methylated silica glass (SiCOH) with equal numbers of methyl groups and Si atoms (simulation cell Si22C22O33H66), reaction Si-CH3 + HBr → Si-Br + CH4 of one molecule with one Si-CH3 bond, single representative site before gas exposure, Si-C length 1.84 Å, attacked Si coordination 3 O + 1 C, leaving C coordination 3 H + 1 Si, angles at C of 109, 112 and 112 deg to the bond | r2SCAN+rVV10 (remark: the glass is a bond-switching model) | Bader charge of the attacked Si: 3.15 e | Bader charge of the leaving C: -0.77 e
Si40O70 model of amorphous SiOₓ with x = 1.75, reaction Si-O + H2 → Si-H + H-O of one molecule with one Si-O bond, encounter complex before reaction at one typical 1.62 Å bond, first shell of attacked Si: 4 O, of departing O: 2 Si, angle at O 125° | r2SCAN+rVV10 (remark: the glass is a bond-switching model) | Bader charge of the attacked Si: 3.26 e | Bader charge of the leaving O: -1.62 e | Bader charge of the molecule's attacking H: 0.00 e | Bader charge of the transferred H: -0.01 e
low-k organosilicate glass (SiCOH) with a 1:3 CH3:Si ratio (Si30C10O55H30 supercell), reaction Si-CH3 + CH3OH → Si-OCH3 + CH4 of one molecule with one Si-CH3 bond, after reaction at one Si–C bond (1.83 Å) chosen for its low-lying transition state, where the attacked Si had 3 O and 1 C neighbors and the leaving C had 3 H and 1 Si, at 108°, 112° and 113° to the bond | r2SCAN+rVV10 (remark: the glass is a bond-switching model) | Bader charge of the attacked Si: 3.26 e | Bader charge of the molecule's O: -1.39 e
a-Hf2Si2O5N2, reaction Si-N + H2 → Si-H + H-N of one molecule with one Si-N bond, at one 1.78 Å bond picked for a low product, with the attacked Si bonded to 3 O and 1 N, and the leaving N to 3 Si at angles of 116° and 120° to the bond, with the molecule beside it, before it reacts | r2SCAN+rVV10 (remark: a learned potential made the glass) | Bader charge of the attacked Si: 3.21 e | Bader charge of the leaving N: -2.30 e | Bader charge of the molecule's attacking H: 0.02 e | Bader charge of the transferred H: -0.02 e
non-crystalline silicon oxycarbide containing 9 atom % C but no H (simulation cell Si42C10O64), reaction Si-C + CH3OH → Si-OCH3 + H-C of one molecule with one Si-C bond, at one 1.94 Å bond picked for a low transition state, with the attacked Si bonded to 3 O and 1 C, and the leaving C to 4 Si at angles of 106°, 110° and 114° to the bond, at the transition state | r2SCAN+rVV10 (remark: the glass is a bond-switching model) | Bader charge of the attacked Si: 3.22 e | Bader charge of the leaving C: -2.73 e | Bader charge of the molecule's O: -1.33 e | Bader charge of the transferred H: 0.63 e
low-density a-SiO2, reaction Si-O + HCl → Si-Cl + H-O of one molecule with one Si-O bond, in the product state after cleavage of one typical Si–O bond (length 1.62 Å, Si–O–Si angle 123°, Si center bound to 4 O, departing O to 2 Si) | r2SCAN+rVV10 (remark: the glass is a bond-switching model) | Bader charge of the attacked Si: 3.19 e | Bader charge of the leaving O: -1.49 e | Bader charge of the molecule's Cl: -0.74 e | Bader charge of the transferred H: 0.68 e
a-Si4O5N2, reaction Si-O + HBr → Si-Br + H-O of one molecule with one Si-O bond, before reaction, with the molecule sitting by one 1.62 Å bond chosen for a low TS, where the attacked Si has bonds to 2 O and 2 N, and the leaving O to 2 Si with a bond angle of 132° | r2SCAN+rVV10 (remark: a learned potential made the glass) | Bader charge of the attacked Si: 3.18 e | Bader charge of the leaving O: -1.63 e | Bader charge of the molecule's Br: -0.20 e | Bader charge of the transferred H: 0.22 e
amorphous Si36O75H6 cell representing SiO2 with one OH per six silicon atoms, reaction Si-OH + HBr → Si-Br + H2O of one molecule with one Si-OH bond, at one 1.62 Å bond picked for a low product, with the attacked Si bonded to 4 O, and the leaving O to 1 H and 1 Si at an angle of 118° to the bond, at the transition state | r2SCAN+rVV10 (remark: the glass is a bond-switching model) | Bader charge of the attacked Si: 3.15 e | Bader charge of the leaving O: -1.39 e | Bader charge of the molecule's Br: -0.68 e | Bader charge of the transferred H: 0.66 e
a-Zn2SiO4, reaction Si-O + H2 → Si-H + H-O of one molecule with one Si-O bond, final state for a typical Si–O bond (1.6 Å), Si coordinated by 4 O, leaving O coordinated by 1 Si and 2 Zn, angles to the bond 96° and 149° | r2SCAN+rVV10 (remark: a learned potential made the glass; other bonds change too; reducing the cations instead may be far more favourable; the attacked bond doesn't fully break) | Bader charge of the attacked Si: 3.12 e | Bader charge of the leaving O: -1.44 e | Bader charge of the molecule's attacking H: -0.66 e | Bader charge of the transferred H: 0.64 e
amorphous organosilica (SiCOH) with a quarter of its siloxane linkages replaced by Si-CH2-Si (represented by Si32C16O48H32), reaction Si-C + H2S → Si-SH + H-C of one molecule with one Si-C bond, at the transition state for a single 1.87 Å bond selected for its low TS energy, attacked Si coordinated by 2 O and 2 C, leaving C by 2 H and 2 Si at 109°, 110° and 111° to that bond | r2SCAN+rVV10 (remark: the glass is a bond-switching model) | Bader charge of the attacked Si: 2.95 e | Bader charge of the leaving C: -1.09 e | Bader charge of the molecule's S: -0.52 e | Bader charge of the transferred H: 0.09 e
non-crystalline SiC hydrogenated to 42 at.% H (cell formula Si40C44H60), reaction Si-H + CH3OH → Si-OCH3 + H2 of one molecule with one Si-H bond, at one 1.49 Å bond picked for a low transition state, with the attacked Si bonded to 1 H and 3 C, and the leaving H to 1 Si, with the molecule beside it, before it reacts | r2SCAN+rVV10 (remark: the glass is a bond-switching model) | Bader charge of the attacked Si: 2.73 e | Bader charge of the leaving H: -0.67 e | Bader charge of the molecule's O: -1.16 e | Bader charge of the transferred H: 0.59 e
a-SiOCN (11 at.% H, Si40O40N18C10H14 supercell), reaction Si-N + HBr → Si-Br + H-N of one molecule with one Si-N bond, pre-reaction complex at a typical Si–N bond (1.73 Å), Si coordinated by 3 O and 1 N, leaving N coordinated by 3 Si, angles to the bond 115° and 122° | r2SCAN+rVV10 (remark: the glass is a bond-switching model) | Bader charge of the attacked Si: 3.21 e | Bader charge of the leaving N: -2.33 e | Bader charge of the molecule's Br: -0.24 e | Bader charge of the transferred H: 0.25 e
hydrogenated amorphous silicon carbonitride (SiCN:H) with 21% H (modelled as Si46N32C26H28), reaction Si-H + HCl → Si-Cl + H2 of one molecule with one Si-H bond, at one 1.5 Å bond picked as typical, with the attacked Si bonded to H at 1.50, C at 1.82, C at 1.84 and C at 1.88 Å, and the leaving H to 1 Si, before the molecule comes | r2SCAN+rVV10 (remark: the glass is a bond-switching model) | Bader charge of the attacked Si: 2.76 e | Bader charge of the leaving H: -0.68 e